DFT results

When PdV2 (space group No. 69) is calculated with vdW-DF2, the calculated band gap is 0.00 eV.

When BiY2O2 (space group No. 139) is calculated with TM, the density of states within about 0.4 eV of the Fermi level is 0.121 states/eV per atom.